When phosphorus at the nitrogen position (P$_{\mathrm{N}}$) in α-GaN (charge +1, spin 1/2, about C1 symmetry, nucleus: Ga with 3 N at 1.90 to 1.92 Å and 1 P at 2.29 Å, 2.29 Å from the atom with the most spin) is calculated with PBEsol on HSE06 geometries, the quadrupole coupling eQVzz/h of ⁶⁹Ga is 28.7 MHz and the net spin on the atom (in its Voronoi cell) is 0.033 electrons.